Computed values

HSE06 run on an adatom of Al on free-standing monolayer GaS (remark: such sites, shapes and spins missed their lab check) finished: height of the Al atom above the sheet's outer atomic plane (charge +1) = 2.00 Å, Bader charge of the Al atom (charge +1) = 0.84 e, net spin moment (charge 0) = 1 μB, distance from the Al atom to its nearest neighbour, S (charge 0) = 2.63 Å, height of the Al atom above the sheet's outer atomic plane (charge 0) = 1.96 Å, Bader charge of the Al atom (charge 0) = 0.81 e
HSE06 run on Al adatom on a freestanding 2H-WSe2 monolayer (remark: such sites, shapes and spins missed their lab check) finished: height of the Al atom above the sheet's outer atomic plane (charge 0) = 2.04 Å, Bader charge of the Al atom (charge 0) = 0.69 e, net spin moment (charge -1) = 0.0 μB, distance from the Al atom to its nearest neighbour, Se (charge -1) = 2.63 Å, height of the Al atom above the sheet's outer atomic plane (charge -1) = 1.85 Å, Bader charge of the Al atom (charge -1) = 0.82 e